Computed values

* V3NbO10 in Amm2: SCAN (remark: doubtful) hole effective mass (harmonic mean over directions) 1.968 m_0
* Sc4In3AlN8 in Cm: WC hole effective mass (harmonic mean over directions) 0.502 m_0
* In₄NaK₃Te₈ in P422: r2SCAN meta-GGA hole effective mass (harmonic mean over directions) 0.604 m_0, energy relative to the composition-weighted average of KInTe₂ and NaInTe₂ in their I4/mcm forms 3.022 meV/atom
* Te2TiO6 in P21/c: DFT (PBE) hole effective mass (harmonic mean over directions) 2.206 m_0
* Bi2Sb2SeTe5 in Pm: r²SCAN+D3(BJ) hole effective mass (harmonic mean over directions) 0.142 m_0
* Sn₃Au₄Sc₄Ge in P-43m: r2SCAN meta-GGA (remark: doubtful: the gap is so narrow that the bands may be inverted) hole effective mass (harmonic mean over directions) 0.287 m_0
* MoWSe₄ in Pmma, two-dimensional crystal, 1L nanosheet: PBE+D3(BJ) hole effective mass (harmonic mean over directions) 0.547 m_0
* MoMgPbSrO₆ in I-4: DFT (PBEsol) hole effective mass (harmonic mean over directions) 1.327 m_0, largest normal-mode wavenumber at the simulation cell's Brillouin-zone center 793.1 cm^-1
* AlAgRbKF₆ in F-43m: DFT (PBE) (remark: doubtful) hole effective mass (harmonic mean over directions) 5.337 m_0
* aluminum orthotantalate in Cmmm: DFT (PBE) hole effective mass (harmonic mean over directions) 1.640 m_0
* Li4Ge2Se5S in P1: DFT (PBEsol) (remark: doubtful) hole effective mass (harmonic mean over directions) 0.608 m_0
* HgMgI₄ in P2₁/m, two-dimensional crystal, number of layers: 2: MS2 (remark: doubtful) hole effective mass (harmonic mean over directions) 0.713 m_0
* In₂SeS in Pm, two-dimensional crystal, 1L nanosheet: r²SCAN+D3(BJ) (remark: doubtful) hole effective mass (harmonic mean over directions) 4.044 m_0
* Zn₆Be₂S₆TeSe in Pm: DFT (PBE) hole effective mass (harmonic mean over directions) 0.351 m_0
* Sn₂TiSiO₈ in P3m1: DFT (PBE) hole effective mass (harmonic mean over directions) 2.603 m_0
* Ge₂CO₂ in I-4m2, two-dimensional crystal, number of layers: 2: PBE+D3(BJ) (remark: doubtful) hole effective mass (harmonic mean over directions) 0.577 m_0